compound; space group; system; method; remark; result
Pt3Pd7; P-1; Ag substituting for Pd (site 1 of 4), 1 in 21; HSE06; -; DOS within ~0.4 eV of EF 1.129 states/eV per atom
La3Ba3As2PSe3; Cm, monoclinic; -; PBEsol; doubtful; electron effective mass 0.32 m_0